With DFT (r2SCAN), we obtain for HfZr₂Au (space group P4/mmm) an average volume per atom of 21.3 Å³ per atom. With DFT (r2SCAN), we obtain for MgCdZnO₃ (space group P3̄m1) (-2% [0001] uniaxial strain) an average volume per atom of 10.6 Å³ per atom. Calculations on Cd3Se2Te (space group P3m1) (+3% biaxial strain in the (0001) plane) with SevenNet-0 (machine-learned potential) yield an average volume per atom of 33.0 Å³ per atom. Calculations on GeZr₂S₃Se₃ (space group P3m1) ((101̄0)-plane biaxial strain: +1.5%) with DFT-LDA yield an average volume per atom of 21.9 Å³ per atom. Calculations on Cu₂ZnI₃Cl (space group Cm) with PET-OMat-S+D3(BJ) (machine-learned potential) yield an average volume per atom of 27.7 Å³ per atom. Calculations on HfZrRh₂As₂ (space group P4̄m2) with PET-OMat-S (machine-learned potential) yield an average volume per atom of 18.8 Å³ per atom. With DFT (PBEsol), we obtain for NbVN₂ (space group Pmm2) (superlattice period 3 + 3) an average volume per atom of 9.5 Å³ per atom. With HSEsol, we obtain for InGa₄Sb₅ (space group Imm2) an average volume per atom of 29.1 Å³ per atom.